Zr10Ga3Sb3 [P-62m]; r²SCAN; N(EF) 0.47 per eV per atom
Hf2Pd3CuAl2 [P3m1]; r²SCAN; N(EF) 0.35 per eV per atom
Sc4MgIr5 [P4/mmm]; r²SCAN; N(EF) 0.22 per eV per atom
tetragonal Co3Pt12Zn [P4/mmm]; r²SCAN; N(EF) 0.81 per eV per atom